Ti3SnO8 (titanium tin oxide) (#3); r2SCAN+U; density 5.06 g/cm³; energy above competing phases 20 meV/atom
filled β-Mn-type Mo3Pt2N; r2SCAN; calculated band gap 0.00 eV
ordered InAs0.25P0.75 (#121); r2SCANh; volume 26.2 Å³ per atom
Ca6TiO8 (calcium titanium oxide) (#225); r2SCAN; formation energy -3.28 eV per atom